First-principles data

Crystal & Space group & expt. & Functional & Formation energy [eV per atom] \\
\hline
SrCa2V2O8 & R-3 & - & r2SCAN meta-GGA & -3.12 \\
hexagonal GeNbS2 & No. 187 & - & r2SCAN meta-GGA & -0.66 \\
orthorhombic NbReSe4 & No. 31 & - & optB86b-vdW & -0.58 \\
hexagonal beryllium aluminium silicate (Be3Al2Si6O18) & No. 192 & formation enthalpy = -9007 kJ/mol (beryl, 298 K) & DFT (PBEsol) & -2.90 \\
monoclinic Cu2SiSe3 & No. 9 & - & r²SCAN+rVV10 & -0.34 \\
hexagonal YNi4Cu & No. 191 & - & r2SCAN meta-GGA & -0.28 \\
Ra2ThO4 & Pbam & - & r2SCAN meta-GGA & -3.27 \\
trigonal Na2ZrP2 & No. 164 & - & r2SCAN meta-GGA & -0.80 \\
rhombohedral Ra4Sr2Al9 & No. 166 & - & r2SCAN meta-GGA & -0.19 \\
tetragonal La3Rh4Ge4 & No. 139 & - & DFT (PBEsol) & -0.90 \\
rhombohedral Co2NiGa3 & No. 160 & - & r2SCAN meta-GGA & -0.23 \\
cubic Ru3Ir3Pt2P4 & No. 215 & - & r2SCAN meta-GGA & -0.48 \\
tetragonal LaPtGe & No. 109 & - & r²SCAN+rVV10 & -1.19 \\
monoclinic Cu3TaTeSe2S & No. 8 & - & r²SCAN+rVV10 & -0.53 \\
trigonal K2Li6Pd & No. 164 & - & r2SCAN meta-GGA & -0.06 \\
hexagonal ErAl3C3 & No. 194 & - & r2SCAN meta-GGA & -0.47 \\